When a neutral Al-on-P antisite (next to 3 Al and 1 Ga) in Ga2Al2NP3 (space group R3m) (32-atom cell) is calculated with r2SCAN (remark: doubtful: the moment doesn't fit the electron count, so bands are partly filled on this k-mesh), the total spin magnetic moment of the cell is 0.656 Bohr magnetons and the maximum spin magnetic moment on a single atom is 0.102 Bohr magnetons. We ran PET-OMat-S (machine-learned potential) on a neutral ruthenium-site vacancy (v_Ru) (site 2 of 3) in V₂Mn₃Ru₃ (space group R3m) (vs. pure elements, 32 atoms/cell) and found that its formation energy E_f is 2.06 eV.